Calculated properties

Compound; Space group; System; Theory; Remark; Formation energy [eV atom⁻¹]
orthorhombic AlIn₂As₂Sb; Imm2; -; SevenNet-0 (machine-learned potential); -; -0.24
orthorhombic GaAlB₂N₄; Amm2; -; PBEsol; -; -0.89
trigonal CaH₂O₂; P-3m1; 2D sheet, 1 layer; vdW-DF-cx; -; -1.95
monoclinic HgCd₂Te₃; Pm; -; PBEsol; -; -0.28
cubic In₄CdZnO₈; F-43m; -; r2SCAN; doubtful: it includes the strain energy of another functional's geometry; -1.73
trigonal AgSb₂AlSe₅; P3m1; -; optB88-vdW; doubtful: it includes the strain energy of another functional's geometry; -0.34
rhombohedral TiMg₂GeO₆; R3; -; LDA; -; -2.80
triclinic GaAlB₁₀N₁₀As₂; P1; -; r2SCAN+D3(BJ)-ATM; -; -0.96
rhombohedral Sn₂CuAu; R3; -; PET-MAD-S 1.6 (machine-learned potential); -; -0.05
Sn2S3Se; Cm; sheet, 1 layer; r2SCAN+D3(BJ); -; -0.47
tetragonal ZnSnMg₂O₄; P4/mmm; -; PBE; -; -1.63
orthorhombic K₈SbP₅; Amm2; -; PBE+D3(BJ); -; -0.42
InGaAsSb; R3m; -; SevenNet-0 (machine-learned potential); -; -0.20
Hf2Se3S; P-3m1; -; PBE; doubtful: it includes the strain energy of another functional's geometry; -1.38
orthorhombic GeSiO₄; Cmmm; -; WC; doubtful: it includes the strain energy of another functional's geometry; -2.13
monoclinic Ga₃AuPt₂; C2; -; PET-OMat-S (machine-learned potential); doubtful: it relaxed to a cell whose proportions differ from the given one's by over 8%; -0.43